First-principles data

[DFT (r2SCAN)] La4IrPd2 (C2/m): second-order elastic constant C46 = -0.9 GPa
[r²SCAN+rVV10] Cs2HBr (R3m): me* = 0.50 m_e